Simulation summary

When Sc2PtZn16 (R3m) is calculated with r2SCAN meta-GGA, the real part ε1 of the complex permittivity for 633 nm light is -0.64 and the imaginary part of the relative permittivity at 633 nm is 20.